Mg at the Σ5(001) twist GB in fcc Cu, on Cu sites, solute coverage 1.56 atoms/nm² | r²SCAN | minimum Mg-Cu internuclear distance 2.66 angstrom | Q_Bader of solute Mg 1.59 e | solute-induced expansion normal to the boundary (relative to the clean boundary) 0.07 angstrom
bare RuAl(110), F atom (bonded to B, and to Al of the surface) of intact adsorbed BF3, coverage 1.00 per nm² | r2SCAN ΔSCF on r2SCAN+rVV10 geometries (remark: its lab check passed, but had no case like this) | Fermi-referenced F 1s XPS binding energy calibrated to a single measured peak 685.88 eV
aluminum nitride (space group #186), perfect 1/3⟨11-20⟩ basal screw dislocation, Burgers vector 1/3⟨11-20⟩, line along ⟨11-20⟩, core structure: shuffle set, in the middle of a six-membered ring, dipole array with cores 15 Å apart | r²SCAN (remark: not checked against measurements) | smallest Al-N bond distance in the core region 1.84 angstrom | upper limit of the aluminum–nitrogen bond lengths at the core 2.08 angstrom
vapor-phase elimination of atomic O from IrO2(OH) to give IrO(OH) | B2GP-PLYP-D3(BJ)//ωB97X-D3(BJ) (remark: not checked against measurements) | dissociation energy at 0 K 4.74 eV
the gas-phase dissociation GeF4(NH3) → GeF4 + NH3 | B2GP-PLYP-D3(BJ)//ωB97X-D3(BJ) (remark: not checked against measurements) | dissociation energy at 0 K 0.70 eV
adsorbate-free Si(100) with buckled Si-Si dimers in a p(2×2) arrangement, surface Si atom (bonded to 3 Si, and to P of the adsorbate; 0.5 Å below the adsorbate-free surface's top heavy atom) beside intact adsorbed PH3, surface coverage 0.85 nm⁻² | r2SCAN+rVV10 | shortest Si-Si bond distance 2.36 angstrom | maximum Si–Si bond length 2.43 angstrom | Si–P bond length to the adsorbate 2.29 angstrom
HZO (space group #7), F_O–C_O pair, alloy with ordered site occupancies, energetically preferred defect structure taken separately for each charge | DD-r2SCAN (remark: not checked against measurements) | defect relaxation volume in charge state -2 at E_F = E_VBM 10.6 Å3 | relaxation volume of the defect with charge -2, electron chemical potential at the CBM 6.3 Å3
Ca5Pt2 (space group #15), r2SCAN-relaxed structure, b < c < a | HSE06 + Boltzmann transport with a constant mean free path (remark: the same calculation in r2SCAN missed its lab check) | ordinary ⟨R_H⟩ (295 K, B → 0, orientation average) -4.75 ×10⁻¹⁰ m³/C